Calculated properties

At the HSE06 on r²SCAN geometries level, an In atom (neighbours O at 2.09, 2.17, 2.25, 2.26 and 2.50 Å; nearest metal Zn at 3.22 Å; 2.15 Å from the defect) with the most spin in its sphere at an O vacancy with one H 4.1 Å away (charge 0; as H on metal; the missing O was bonded to 2 In, 1 Ga and 1 Zn; the metals nearest to the vacant site are In at 1.9 Å, In at 2.1 Å, Zn at 2.2 Å, Ga at 3.3 Å and Ga at 3.4 Å) in amorphous form of InGaZnO4 (remark: a learned potential made the glass; it may ionize in a larger cell; this form is never the stable one in HSE06) shows a net s spin on the atom (in its PAW sphere) of 0.136 electrons, a net p spin on the atom (in its PAW sphere) of 0.076 electrons and a net d spin on the atom (in its PAW sphere) of 0.007 electrons. At the HSE06 on r²SCAN geometries level, an In atom (neighbours O at 2.04, 2.07, 2.10 and 2.41 Å; nearest metal Zn at 2.93 Å; 1.41 Å from the defect) at an O vacancy (charge +1; the missing O was bonded to 1 In and 2 Ga; nearest metals In at 1.4 Å, Ga at 2.0 Å, Ga at 2.4 Å, In at 3.3 Å and Zn at 3.5 Å) in amorphous oxide with a metal composition of In:Ga:Zn = 2:3:1 (remark: a learned potential made the glass; this form is never the stable one in HSE06) shows a net s spin on the atom (in its PAW sphere) of 0.049 electrons, a net p spin on the atom (in its PAW sphere) of 0.049 electrons and a net d spin on the atom (in its PAW sphere) of 0.013 electrons. At the r²SCAN level, a Ga atom (neighbours O at 1.85, 1.89, 2.04 and 2.12 Å; H at 1.68 Å; nearest metal Zn at 2.92 Å; 1.68 Å from the defect) at an O vacancy holding one H (charge 0; as H on metal; the missing O was bonded to 1 Ga and 3 Zn; nearest metals Ga at 2.0 Å, Zn at 2.0 Å, Zn at 2.5 Å, Zn at 2.5 Å and Zn at 2.8 Å) in amorphous Ga-Zn mixed oxide with a molar Ga-to-Zn ratio of 1:2 (remark: a learned potential made the glass; this form is never the stable one in HSE06) shows a net s spin on the atom (in its PAW sphere) of 0.002 electrons, a net p spin on the atom (in its PAW sphere) of 0.004 electrons and a net d spin on the atom (in its PAW sphere) of 0.002 electrons. At the r²SCAN level, a Ga atom (neighbours O at 1.82, 1.85, 1.86 and 1.87 Å; nearest metal Ga at 3.05 Å; 5.21 Å from the defect) at an O vacancy holding one H (charge 0; as H on metal; the missing O was bonded to 4 Ga; nearest metals Ga at 1.7 Å, Ga at 2.2 Å, Ga at 2.2 Å, Ga at 2.3 Å and Ga at 3.4 Å) in amorphous Ga2O3 (remark: a learned potential made the glass; this form is never the stable one in HSE06) shows a net s spin on the atom (in its PAW sphere) of 0.005 electrons, a net p spin on the atom (in its PAW sphere) of 0.002 electrons and a net d spin on the atom (in its PAW sphere) of 0.001 electrons.